Calculated properties

With PBEsol against the same mixture relaxed again, we obtain for CaFe3Al9 (space group C2/m) (compare: mixture) an E(compound) − E(competing-phase mixture) in PBEsol of 21 meV/atom.